DFT results

Compound & Case & Theory & Remark & Result \\
\hline
Ta on the Si site at the (112)[1-10] symmetric tilt grain boundary in C11b MoSi2 & 0.82 nm² per solute atom & r2SCAN & not checked against measurements; the solute relaxes over 1 Å off that site & min E_seg vs. substitutional solute in bulk MoSi2 (E_seg < 0: segregation favored) -2.15 eV \\
Cl in place of Si at the MoSi2(110) (tetragonal) / TiN(111) (N-terminated) coincidence interface & solute at the most compressed of the Si sites, 0.71 nm² of interface per solute, matching 4:9 surface unit cells, rotated 0.1°, TiN at 0.9% and 0.6% strain & r2SCAN & not checked against measurements; an idealized interface, with no sites tried inside the TiN; the solute relaxes over 1 Å off that site & E_seg vs. substitutional solute in bulk MoSi2 (E_seg < 0: segregation favored) -2.29 eV \\
Sb substituting for Si at the coincidence interface of tetragonal MoSi2(110) with β-Si3N4(0001) & substitutional at the most loosely packed Si site, 0.53 nm² per solute, 3:1 supercell matching, rotation 29.9°, in-plane strain in Si3N4 of 3.1% and 2.8% & r2SCAN & not checked against measurements; an idealized interface, with no sites tried inside the Si3N4 & E_seg vs. substitutional solute in bulk MoSi2 (E_seg < 0: segregation favored) -1.32 eV \\